Simulation summary

Si2SO3 (C2, No. 5) was studied in PET-OMAD-S (machine-learned potential), where its energy of mixing from SiS2 and SiO2 in the I-42d structure equals 56.38 meV/atom.

Within LDA, Ba2Te2SeS3 (Fmm2) (remark: doubtful: it includes the strain energy of another functional's geometry) is found to have an energy of mixing from BaTeSe2 and BaTeS2 in the P4mm structure of 7.621 meV/atom.